Computed values

At the optB88-vdW//r²SCAN+rVV10 level, Mo(CO)6 adsorbed on a full inhibitor layer of methanethiol (bound by MeSH → CH3S* + ½ H2; 7.8 per nm²) on clean Mo(110) surface (1.54 nm² cell) (remark: not checked against measurements) shows a molecular E_ads, negative for exothermic adsorption of -0.55 eV.